Compound  Space group  System  Method  Remark  Result
Ba$_2$Y$_2$O$_5$  No. 12  -4.5% strain applied along the [100] axis  PBEsol  -  lowest optical phonon at the zone centre (negative if imaginary) 87.04 cm⁻¹; mean electronic relative permittivity 4.339; long-wavelength refractive index (mean over directions) 2.083
BaZrPb$_2$O$_6$  No. 99  -  SevenNet-l3i5 (machine-learned potential)  doubtful: it relaxed to a cell whose proportions differ from the given one's by over 8%  lowest optical phonon at the zone centre (negative if imaginary) -77.14 cm⁻¹
Ba$_2$CdF$_6$  No. 71  -  SevenNet-0 (machine-learned potential)  -  lowest optical phonon at the zone centre (negative if imaginary) 37.95 cm⁻¹
In$_7$P$_6$Sb  No. 160  -  PET-OMAD-S (machine-learned potential)  -  lowest optical phonon at the zone centre (negative if imaginary) 23.69 cm⁻¹
Pt$_2$AuAg$_3$  No. 123  at 3 GPa  CHGNet 0.3.0 (machine-learned potential)  -  lowest optical phonon at the zone centre (negative if imaginary) 37.70 cm⁻¹
YAsTe  No. 129  at 4.5 GPa  PBEsol  -  lowest optical phonon at the zone centre (negative if imaginary) 54.26 cm⁻¹
Bi2Te3-type In$_2$Te$_3$  -  -1.2% strain applied along the [0001] axis  r2SCAN+D3(BJ)  -  lowest optical phonon at the zone centre (negative if imaginary) -34.42 cm⁻¹
TiNbNi$_2$Zn$_2$  No. 164  -2% strain applied along the [1$\bar{1}$00] axis  PBEsol  -  lowest optical phonon at the zone centre (negative if imaginary) 104.6 cm⁻¹
PbSi3CGe3  Amm2  +1.5% biaxial strain in the (010) plane  r2SCAN  -  lowest optical phonon at the zone centre (negative if imaginary) 51.14 cm⁻¹
rock-salt ZrC  Fm-3m  +3% biaxial strain in the (110) plane, other dimensions held  HSE06  -  lowest optical phonon at the zone centre (negative if imaginary) 328.3 cm⁻¹
2H-GaS  -  -  HSE06+D3  -  lowest optical phonon at the zone centre (negative if imaginary) 24.53 cm⁻¹
Pb$_4$MgS$_5$  No. 166  at 0.5 GPa  HSE06  -  lowest optical phonon at the zone centre (negative if imaginary) 32.71 cm⁻¹
VTaNb  I4mm  -  PET-OMat-S (machine-learned potential)  -  lowest optical phonon at the zone centre (negative if imaginary) 141.4 cm⁻¹
BaIr$_2$Cu  No. 160  -  r2SCAN  -  lowest optical phonon at the zone centre (negative if imaginary) 48.55 cm⁻¹
η-Ti$_3$N$_2$  No. 166  -  PBEsol  -  lowest optical phonon at the zone centre (negative if imaginary) 139.8 cm⁻¹
ScZrRuFe  No. 216  ε$_{biax}$ = -2.25% in the (001) plane  PBEsol  -  lowest optical phonon at the zone centre (negative if imaginary) 178.7 cm⁻¹